PBEsol (partly with r²SCAN force constants) + T-matrix and Boltzmann transport run on beta-Ga2O3 [C2/m], W on Ga's site, octahedral Ga site, charge +2, 1 unpaired electron, no free-carrier scattering, 1e20 defects/cm³ (remark: the same calculation in r2SCAN missed its lab check on dopants that give free carriers; the defect's scattering is probably a little low; leaves out scattering by the defect's spin or reorientation) finished: ⟨τph-def⁻¹⟩ at 1.5 THz = 5.9 ns⁻¹, ⟨τph-def⁻¹⟩ at 2 THz = 54 ns⁻¹, ⟨τph-def⁻¹⟩ at 3 THz = 110 ns⁻¹, ⟨τph-def⁻¹⟩ at 4 THz = 82 ns⁻¹, ⟨τph-def⁻¹⟩ at 6 THz = 81 ns⁻¹
HSE06 (partly with r²SCAN force constants) + T-matrix and Boltzmann transport run on ZnInGaO4 [R3m], substitutional Be impurity at the Ga site, ordered model, charge -1, no free-carrier scattering, 1e20 defects/cm³ (remark: the same calculation in r2SCAN missed its lab check on dopants that give free carriers; the defect's scattering is probably a little low; the real, disordered material conducts heat much less well) finished: ⟨τph-def⁻¹⟩ at 1.5 THz = 2.0 ns⁻¹
r²SCAN + T-matrix and Boltzmann transport run on diamond (C), substitutional Be, charge +1, 3 unpaired electrons, no free-carrier scattering, 1e20 defects/cm³ (remark: this method missed its lab check on dopants that give free carriers; leaves out scattering by the defect's spin or reorientation) finished: ⟨τph-def⁻¹⟩ at 4 THz = 0.26 ns⁻¹, ⟨τph-def⁻¹⟩ at 6 THz = 1.4 ns⁻¹, ⟨τph-def⁻¹⟩ at 8 THz = 4.5 ns⁻¹, ⟨τph-def⁻¹⟩ at 12 THz = 30 ns⁻¹, ⟨τph-def⁻¹⟩ at 16 THz = 170 ns⁻¹, ⟨τph-def⁻¹⟩ at 24 THz = 100 ns⁻¹
r²SCAN + T-matrix and Boltzmann transport run on zincite (ZnO), substitutional Rh impurity at the Zn site, neutral, 3 unpaired electrons, 1e20 defects/cm³ (remark: this method missed its lab check; leaves out scattering by the defect's spin or reorientation) finished: ⟨τph-def⁻¹⟩ at 1.5 THz = 32 ns⁻¹, ⟨τph-def⁻¹⟩ at 2 THz = 120 ns⁻¹, ⟨τph-def⁻¹⟩ at 3 THz = 36 ns⁻¹, ⟨τph-def⁻¹⟩ at 4 THz = 39 ns⁻¹
PBEsol (partly with r²SCAN force constants) + T-matrix and Boltzmann transport run on 3C-SiC [F-43m], substitutional Br impurity at the C site, charge +1, no free-carrier scattering, 1e20 defects/cm³ (remark: the same calculation in r2SCAN missed its lab check on dopants that give free carriers; the defect's scattering is probably a little low; from a small supercell, whose images affect the defect strongly) finished: ⟨τph-def⁻¹⟩ at 2 THz = 0.87 ns⁻¹, ⟨τph-def⁻¹⟩ at 3 THz = 11 ns⁻¹, ⟨τph-def⁻¹⟩ at 4 THz = 400 ns⁻¹, ⟨τph-def⁻¹⟩ at 6 THz = 90 ns⁻¹, ⟨τph-def⁻¹⟩ at 8 THz = 120 ns⁻¹, ⟨τph-def⁻¹⟩ at 12 THz = 100 ns⁻¹
r²SCAN + T-matrix and Boltzmann transport run on wurtzite GaN, substitutional Pd impurity at the Ga site, neutral, 3 unpaired electrons, 1e20 defects/cm³ (remark: this method missed its lab check; leaves out scattering by the defect's spin or reorientation) finished: ⟨τph-def⁻¹⟩ at 1 THz = 0.058 ns⁻¹, ⟨τph-def⁻¹⟩ at 1.5 THz = 0.41 ns⁻¹, ⟨τph-def⁻¹⟩ at 2 THz = 2.2 ns⁻¹, ⟨τph-def⁻¹⟩ at 3 THz = 140 ns⁻¹, ⟨τph-def⁻¹⟩ at 4 THz = 55 ns⁻¹, ⟨τph-def⁻¹⟩ at 6 THz = 47 ns⁻¹